r2SCAN+rVV10 gives ScInSe2Te (space group R3m, no. 160) a computed band gap of 0.58 eV.